Calculated properties

PBEsol predicts that Ca₄GeTe₅ (I4, no. 79) (remark: doubtful: two programs disagree under PBEsol) has a refractive index at 589 nm of 3.236.
PET-OMat-S (machine-learned potential) gives a germanium-on-silicon substitution (10-fold site) in AuCo₂Si₄ (R-3m, no. 166) (1-in-16 replacement) a substitution energy E_sub of 0.7 eV.
r2SCAN gives a neutral Ga vacancy in Pt2CuGa (I4/mmm) (32-atom cell) a mean outward displacement of first-shell atoms from the defect site of -0.035 angstrom and a maximum change in position of a host atom of 0.109 angstrom.
PBEsol gives the (001) surface plane of cubic zirconium(III) nitride (film 15.9 angstroms in thickness) a specific surface energy of 1.6 J/m2.
HSE12s gives ordered PuSb₀.₇₅P₀.₂₅ (Pm-3m, no. 221) a magnetic moment per atom of 2.5 μB per atom.
r2SCAN+rVV10 predicts that Al₃MnSi₂Zr₃ (P-62m, no. 189) has a density of states N(E) averaged over approximately E_F ± 0.2 eV of 0.420 states/eV per atom.
SG4 predicts that a 2D form of NbS₈Se₂W₄ (Cm, no. 8) (1-layer) (remark: doubtful: it includes the strain energy of another functional's geometry) has a ΔH_f of -0.9 eV/atom.
PET-OMat-S (machine-learned potential) gives Co3NiCu4 (P3m1) a VRH shear modulus G of 66.82 GPa, a Hill Young's modulus E_H of 176.9 GPa, a C11 of 278.4 GPa, a C12 of 145.9 GPa, a C13 of 91.33 GPa and a C33 of 294.2 GPa.
PBE0@PBE gives the (110) surface plane of AlAs (aluminium arsenide) (film 10.0 angstroms in thickness) a conduction band minimum below the vacuum level of 4.0 eV. Experiment gives AlAs (zincblende, F-43m) an electron affinity of 3.5 eV (298 K).
HSE06 gives neutral antisite sulfur on the selenium sublattice (site 2 of 2) in a sheet of S₂Se₄Zr₃ (27-atom supercell, elemental reference states) (remark: doubtful: it includes the strain energy of another functional's geometry) a defect formation enthalpy ΔH_f of -0.2 eV.
PBEsol gives the (11-20) surface plane of Cu₅Ni (P-3m1, no. 164) (film 5.0 angstroms in thickness) a work function of 4.6 eV.
MACE-MPA-0 (machine-learned potential) gives a neutral vacancy on the iridium sublattice (next to 2 Ga and 10 Ir) in GaIr₂ (P2/m, no. 10) (24-atom host supercell, Ga-rich regime) a defect formation enthalpy ΔH_f of 1.3 eV.
HSE06 gives a phosphorus-on-sulfur substitution (5-fold site) in Co₈RhS₈ (I4/mmm, no. 139) (1-in-16 replacement) a substitution energy E_sub of -0.3 eV.
PET-OMat-S (machine-learned potential) predicts that the (101) surface of PtSe (P42/m) (9.6 Å film) has a specific surface energy of 0.7 J/m2.
r2SCAN predicts that Cs2PtCl2Br2 (Pmm2) has a ΔH_f of -1.5 eV/atom.
vdW-DF3-opt2 predicts that F₆HgNaRb₂ (I4/m, no. 87) (remark: doubtful: it includes the strain energy of another functional's geometry) has a ΔH_f of -2.3 eV/atom.
rVV10 gives Hf4PtS10 (C2/m) (remark: doubtful) an electron effective mass m* of 0.99 m₀.
PBEsol predicts that neutral antisite arsenic on the rhodium sublattice (12-fold site) in As₃GeRh₆Sr (P-6m2, no. 187) (periodic cell with 33 atoms) has a density of states N(E) averaged over approximately E_F ± 0.4 eV of 0.469 states/eV per atom.
r2SCAN+SOC gives the (11-20) surface plane of BaBiCu (P-6m2, no. 187) (film 11.6 angstroms in thickness) a specific surface energy of 0.6 J/m2.
optB88-vdW predicts that Ge₂PdYZn (I-4m2, no. 119) has a density of states N(E) averaged over approximately E_F ± 0.4 eV of 0.231 states/eV per atom.
r2SCAN+rVV10 gives H₂SSeY₂ (P-3m1, no. 164) a hole effective mass (harmonic mean over directions) of 0.254 m₀.
LDA gives the (100) surface plane of CGeSi₂ (C2, no. 5) (film 17.2 angstroms in thickness) a conduction band minimum below the vacuum level of 4.9 eV.
r2SCAN+D3(BJ) gives Nb₂PdS₃Se₃ (Cm, no. 8) a calculated band-gap energy of 0.0 eV.
EAM (force field) predicts that Au₃Co₂Ti₃ (P-62m, no. 189) has a VRH shear modulus G of 34.44 GPa, a Hill Young's modulus E_H of 94.90 GPa, a C11 of 168.8 GPa, a C12 of 112.4 GPa, a C13 of 108.3 GPa and a C33 of 167.8 GPa.